Calculated properties

When ordered Hf₀.₇₅Zr₀.₂₅S₂ (P2/m) is calculated with rev-vdW-DF2, the total energy with respect to the R-3m-ordered phase is -0.073 meV atom⁻¹.